Calculated properties

| compound | system | functional | Ga kinetic energy perpendicular to the surface at 105.38 fs [eV] | Ga kinetic energy perpendicular to the surface at 130.64 fs [eV] |
|---|---|---|---|---|
| GaN(10-10) surface without adsorbates | recoil ejection of Ga from the surface, cell 0.99 nm², 0 K, Ga lying 0.26 Å below the highest atom (3 Ga-N bonds to the surface) recoiling with 10.73 eV at 25° from the outward normal, azimuth random and open, single trajectory | r²SCAN molecular dynamics | 1.79 | 1.36 |